## OsKH2Cl8 in P-1
r2SCAN+rVV10 results
mean Bader charge on potassium atoms: 0.89 e
mean Bader charge on osmium atoms: 1.73 e
mean Bader charge on hydrogen atoms: 0.37 e
mean Bader charge on chlorine atoms: -0.42 e

## InAuY2 in Amm2
r²SCAN results
mean Bader charge on yttrium atoms: 1.66 e
mean Bader charge on gold atoms: -1.91 e
mean Bader charge on indium atoms: -1.41 e